{"compound": "Re2STe3", "space_group": "P-1", "method": "r²SCAN+D3(BJ)", "enthalpy of formation [eV/atom]": -0.29}
{"compound": "cubic ZnNiHfMg", "space_group": "F4̄3m", "method": "DFT-PBEsol", "enthalpy of formation [eV/atom]": -0.25}
{"compound": "orthorhombic MoSnIn₂O₈", "space_group": "Cmmm", "method": "DFT-r2SCAN", "enthalpy of formation [eV/atom]": -1.90}
{"compound": "tetragonal In₄Sr₃BaP₄", "space_group": "I4mm", "method": "DFT-r2SCAN", "enthalpy of formation [eV/atom]": -0.86}
{"compound": "SnBiSe", "space_group": "P3m1", "method": "r²SCAN+rVV10", "enthalpy of formation [eV/atom]": -0.26}
{"compound": "cubic NbCrBa₂O₆", "space_group": "Fm3̄m", "method": "DFT-HSE06", "remark": "not the ground state", "enthalpy of formation [eV/atom]": -2.94}
{"compound": "monoclinic Y₄N₂STe₂", "space_group": "C2/m", "method": "DFT-HSE06", "remark": "doubtful: it includes the strain energy of another functional's geometry", "enthalpy of formation [eV/atom]": -1.92}
{"compound": "tetragonal Pd₈Cr", "space_group": "I4/mmm", "method": "MACE-MPA-0 (machine-learned potential)", "enthalpy of formation [eV/atom]": -0.05}